a single Mo adatom on Au(111) under 3% of biaxial compression; r2SCAN+rVV10 (remark: this method missed its lab check on metal adatoms; one such structure, met by chance); adsorption energy from the free atom, once it has entered or rearranged the surface -3.676 eV
lone Co adatom on stepped Ni(111) at the B step (triangular microfacet); RPBE (remark: the same calculation in r2SCAN+rVV10 missed its lab check on metal adatoms; one such structure, met by chance); adsorption energy from the free atom, once it has entered or rearranged the surface -3.823 eV
lone Zr adatom on stepped Pt(111) at the B step (triangular microfacet); DFT-PBEsol (remark: the same calculation in r2SCAN+rVV10 missed its lab check on metal adatoms; one such structure, met by chance); adsorption energy from the free atom, once it has entered or rearranged the surface -9.833 eV
single B atom adsorbed on Zn(0001); r2SCAN+rVV10 (remark: not checked against measurements; one such structure, met by chance); adsorption energy from the free atom, once it has entered or rearranged the surface -3.341 eV
a single Zr adatom on bare InP(110); r2SCAN+rVV10 (remark: this method missed its lab check on metal adatoms; one such structure, met by chance); adsorption energy from the free atom, once it has entered or rearranged the surface -5.400 eV